DFT results

orthorhombic palladium silicide (Pd<sub>4</sub>Si) in No. 43; TM; density of states within about 0.4 eV of the Fermi level 0.488 states/eV per atom
tetragonal uranium iridium germanide (UIr<sub>2</sub>Ge<sub>2</sub>) in No. 129, (100) slab, 4.1 Å film; HSE06 (remark: not the ground state); net moment 0.44 μB/atom
monoclinic WO3 in P21/c, Re substituting for W (site 1 of 2), 1 in 8; HSE06 (remark: doubtful: it includes the strain energy of another functional's geometry); substitution energy 2.95 eV
tetragonal Al<sub>3</sub>As<sub>5</sub>B<sub>2</sub> in No. 119; HSE06; theoretical smallest direct gap 1.286 eV